Computed values

With r²SCAN, we obtain for Mg4InGaBi2N8 (space group Pm) (remark: doubtful: two programs disagree under PBEsol) an E_f of -0.25 eV per atom. With HSE06, we obtain for Hf4Zr2TiCrN4 (space group Imm2) an E_f of -1.12 eV per atom. With PBEsol, we obtain for Mg2CdSc6Zn3 intermetallic (space group Cmmm) an E_f of -0.26 eV per atom. With LDA, we obtain for the potassium tantalum niobium oxide K4Ta3NbO12 (space group Im-3m) an E_f of -3.00 eV per atom. With r²SCAN, we obtain for the beryllium cadmium mercury telluride BeCd2HgTe4 (space group I-42m) an E_f of -0.43 eV per atom. With r²SCAN, we obtain for Mg2OS (space group Cm) an E_f of -2.15 eV per atom. With PET-OMAD-S (machine-learned potential), we obtain for Ti4GaC2As (space group P-6m2) an E_f of -0.91 eV per atom. Calculations on CsCaSbBr6 (space group P312) with SCAN (remark: doubtful: it includes the strain energy of another functional's geometry) yield an E_f of -1.66 eV per atom. With r²SCAN, we obtain for Mg3Pd3In intermetallic (space group R-3m) an E_f of -0.62 eV per atom. With PET-MAD-S 1.6 (machine-learned potential), we obtain for the magnesium zinc indium fluoride MgZnIn2F6 (space group Fm-3m) an E_f of -2.62 eV per atom. With LDA, we obtain for L12 Ni3Sn an E_f of -0.24 eV per atom. In experiments on Ni3Sn (P63/mmc), the formation enthalpy is -0.252 eV/atom (298 K). With AM05, we obtain for MgY4Ga3 intermetallic (space group P4/mmm) (remark: doubtful: it includes the strain energy of another functional's geometry) an E_f of -0.51 eV per atom. With PBEsol, we obtain for the copper gallium chloride CuGaCl4 (space group I-4) an E_f of -0.95 eV per atom. With PET-OMat-S (machine-learned potential), we obtain for SnSi6C (space group P3m1) an E_f of 0.40 eV per atom. With PBEsol+D3, we obtain for famatinite-type Cu3SbSe4 (remark: doubtful: it includes the strain energy of another functional's geometry) an E_f of -0.13 eV per atom. Experimentally, it has a formation enthalpy of -178.6 kJ/mol, or -0.2314 eV/atom (298 K, EMF). Calculations on IrSn2 intermetallic (space group Fm-3m) with SevenNet-0 (machine-learned potential) yield an E_f of -0.29 eV per atom. Calculations on the yttrium rhodium carbide YRhC2 (space group Amm2) with r2SCAN+D3(BJ)-ATM+SOC yield an E_f of -0.50 eV per atom. Calculations on TaNiSi (space group F-43m) with TM yield an E_f of -0.35 eV per atom. Calculations on BaLa3Pd (space group Pm-3m) with PET-OMat-S (machine-learned potential) yield an E_f of -0.17 eV per atom. Calculations on Ta3In3Al2 (space group P-62m) with r²SCAN yield an E_f of 0.08 eV per atom. Calculations on the magnesium gold sulfide MgAu2S4 (space group I41/a) with optPBE-vdW yield an E_f of -0.52 eV per atom. Calculations on NiAlCu2 (space group I-4m2) with MACE-MPA-0 (machine-learned potential) yield an E_f of -0.28 eV per atom. With HSE06, we obtain for L12 Fe3Ga (space group Pm-3m) an E_f of -0.11 eV per atom. With HSE06, we obtain for the indium gallium arsenide InGaAs2 (space group Pmm2) (remark: doubtful: it includes the strain energy of another functional's geometry) an E_f of 0.07 eV per atom.